First-principles data

zincite (zinc oxide), Ga dopant on a Zn site adjacent to a Zn vacancy, charge +1, spin 1, about Cs symmetry, nucleus: Zn with 4 O at 1.94 to 2.00 Å, 2.0 Å from the atom with the most spin, mean of 2 alike, the lower in isotropic coupling's size of 2 such | HSE06 | C<sub>Q</sub>(⁶⁷Zn): 17.1 MHz | quadrupole asymmetry parameter: 0.35 | Voronoi atomic spin population ρ: 0.005 electrons | site-projected net spin of s character (PAW sphere): -0.005 electrons | p-orbital spin population in the atom's PAW sphere: -0.006 electrons | d-orbital spin population in the atom's PAW sphere: 0.016 electrons
IGZO (InGaZnO<sub>4</sub>) [P2/m], Hf dopant on an In site adjacent to a Zn vacancy, Ga and Zn ordered in rows, charge 0, spin 1/2, on the In site with 6 O at a mean 2.19 Å, about C1 symmetry, nucleus: Zn with 4 O at 1.97 to 1.99 Å, 1.99 Å from the atom with the most spin | r2SCAN on HSE06 geometries (remark: this charge is never the stable one) | C<sub>Q</sub>(⁶⁷Zn): 10.1 MHz | Voronoi atomic spin population ρ: 0.006 electrons